Computed values

| Formula | Space group | Theory | Resistivity times mean free path, ρλ (in the basal plane) [10⁻¹⁶ Ω m²] | Resistivity times mean free path, ρλ (along c) [10⁻¹⁶ Ω m²] | Poisson's ratio (Hill average) | Longitudinal speed of sound in a polycrystal [km/s] | Transverse speed of sound in a polycrystal [km/s] | Elastic Debye temperature [K] |
|---|---|---|---|---|---|---|---|---|
| Y-Pd-Cu compound Y3Pd2Cu | P4/mmm | DFT (PBEsol) | 10.75 | 18.03 | 0.335 | 4.330 | 2.158 | 263.2 |
| LaPtP | P63/mmc | DFT (PBEsol) | 25.44 | 58.86 | 0.321 | 4.458 | 2.290 | 278.7 |